First-principles data

ZnF₂(110), reaction Zn* + 2 F* + Hhfac(g) → Zn vacancy + ZnF(hfac)(g) + HF(g) at a top Zn atom (originally bonded to 5 F), 1.65 nm^2 surface supercell
functional: ωB97M-V//r2SCAN+rVV10
remark: r2SCAN+rVV10 missed its lab check on which materials etch
overall reaction energy per atom removed: 3.32 eV

the aqueous reaction H3PO4 + Zr(OH)3(OZr(OH)3) → Zr(OH)3(OP(O)(OH)2) + Zr(OH)4, undissociated molecules at 1 mol/L in pure water, no explicit solvent
functional: DLPNO-CCSD(T)/CBS//B3LYP-D4 plus ωB97M-V/SMD solvation
remark: checked against only a few measurements
Gibbs energy of reaction at 25 °C: -13.1 kJ/mol

alpha-Al₂O₃, Se incorporated on the O sublattice (Se_O), total magnetic moment 1 μB for q = +5 and 0 μB for q = +4
functional: r2SCAN meta-GGA
remark: it has rearranged away from the named sites; an unsure charge correction; such values missed their lab check
emission width at 0 K (electron capture at charge +5): 0.60 eV

B-Ta2O5 in C2/c, Pb on Ta's site
functional: r2SCAN meta-GGA
unpaired electrons (charge +1): 0.0
unpaired electrons (charge 0): 1
unpaired electrons (charge -1): 0.0
unpaired electrons (charge -3): 0.0

CrTa₂B₂ in P4/mbm, tetragonal, r2SCAN-relaxed structure
functional: PBEsol + Boltzmann transport with a constant relaxation time
remark: the same calculation in r2SCAN missed its lab check on Hall coefficients for a constant mean free path; a component's sign depends on the scattering that is assumed
ordinary weak-field Hall coefficient at 295 K (negative if electron-like) (field along a): -6.31 ×10⁻¹⁰ m³/C
ordinary weak-field Hall coefficient at 295 K (negative if electron-like) (field along c): -18.3 ×10⁻¹⁰ m³/C
ordinary weak-field Hall coefficient at 295 K (negative if electron-like) (averaged over directions): -10.3 ×10⁻¹⁰ m³/C

tetragonal P42/nmc Hf₀.₅Zr₀.₅O₂, epitaxially strained to the (011) plane of the polar phase at 0% biaxial strain, in its own lowest-energy orientation, single Hf₁₆Zr₁₆O₆₄ SQS
functional: r2SCAN meta-GGA
remark: not checked against measurements
shortest edge of the pseudocubic cell: 5.068 Å
middle edge of the pseudocubic cell: 5.069 Å
longest edge of the pseudocubic cell: 5.267 Å

hydroxylated (101) face of α-cristobalite (SiO₂) bearing 4.9 Q³ silanols per nm², etch step (*O)2SiF2 + COF2(g) → (*O)SiF3 + *OCOF (COF2 breaking the Si-O back bond; once the site has reacted with 1 HF), supercell cross-section 1.63 nm²
functional: transition-state theory on HSE06-D3(BJ)//r2SCAN+rVV10 with a ωB97M-V cluster correction
remark: r2SCAN+rVV10 missed its lab check on barriers
log10 of the rate of crossing the barrier in s⁻¹ (from the gas at 1 Torr, per free site, 25 °C): -30.0
log10 of the rate of crossing the barrier in s⁻¹ (from the gas at 1 Torr, per free site, 250 °C): -17.0
log10 of the rate of crossing the barrier in s⁻¹ (from the gas at 1 Torr, per free site, 600 °C): -9.9
log10 of the rate constant of crossing the barrier in s⁻¹ (from the adsorbed state, 25 °C): -24.7
log10 of the rate constant of crossing the barrier in s⁻¹ (from the adsorbed state, 250 °C): -9.3
log10 of the rate constant of crossing the barrier in s⁻¹ (from the adsorbed state, 600 °C): -1.1

the gas-phase dissociative ionization e⁻ + Mo(CO)4(OH2) → Mo(CO)4 + H2O⁺ + 2 e⁻
functional: ωB97M-V//ωB97X-D3(BJ)
remark: not checked against measurements
thermochemical threshold energy at 0 K: 13.37 eV